Simulation summary

With HSE06@PBE, we obtain for Ge2 N8 Si3 Sn1 (C2) (-2.4% biaxial strain in the (001) plane) a computed energy band gap of 3.78 eV.